Calculated properties

Compound	System	Method	Remark	Total energy relative to the AbC AcB stacking [meV per unit cell]	Interlayer gap Δz between the interfacial atomic planes [Å]
AbC BaC-stacked antiparallel heterobilayer of MgBr₂ on HfSe₂	sites lettered from the bottom, anions in capitals, strained to a common lattice	optB86b-vdW	not checked against measurements; sensitive to the choice of valence shells	7.82	3.250